formula  symmetry  method  density of states within about 0.4 eV of the Fermi level [states/eV per atom]
Ir$_6$Mg$_5$Ti  Immm  r2SCAN  0.475